[r²SCAN] Pb2HgSnS4 [Pmm2]: N(E) within ~0.2 eV of E_F = 0.107 states/eV per atom
[PBEsol+SOC] Mn4FeAl5 [P4/mmm]: N(E) within ~0.2 eV of E_F = 0.732 states/eV per atom, max. atomic spin moment m_s = 2.179 Bohr magnetons, max. abs. orbital moment on a single atom = 0.036 Bohr magnetons
[PBEsol] orthorhombic Au3PO6 [Cmmm] (remark: doubtful): N(E) within ~0.2 eV of E_F = 0.239 states/eV per atom
[HSE06] tetragonal Ag2ScMg [P4/mmm], lattice fixed to that of MgYAg2: N(E) within ~0.2 eV of E_F = 0.509 states/eV per atom, Fermi velocity averaged over the Fermi surface = 6.046 10⁵ m/s
[rMS-RPBEl] Pt2Si [I4/mmm], +2% uniaxial strain along [110], other dimensions held: N(E) within ~0.2 eV of E_F = 0.270 states/eV per atom, Fermi velocity averaged over the Fermi surface = 9.702 10⁵ m/s, E_strained − E_unstrained = 8.223 meV/atom, tension-positive uniaxial stress = 8.196 GPa
[HSE06] hexagonal iron monoboride (FeB) [P-6m2], -0.75% strain applied along the [1-100] axis: N(E) within ~0.2 eV of E_F = 0.270 states/eV per atom, Fermi velocity averaged over the Fermi surface = 5.732 10⁵ m/s, E_strained − E_unstrained = 0.643 meV/atom, tension-positive uniaxial stress = -3.503 GPa
[LDA] cubic CdPd7 [Fm-3m], under biaxial strain of -1.2% in the (110) plane: N(E) within ~0.2 eV of E_F = 1.457 states/eV per atom
[HSE06] perovskite NiLaO3 [R-3c], (0001)-plane biaxial strain: +3%, cell clamped out of plane: N(E) within ~0.2 eV of E_F = 0.251 states/eV per atom, E_strained − E_unstrained = 25.54 meV/atom, mean in-plane stress (negative in compression) = 11.60 GPa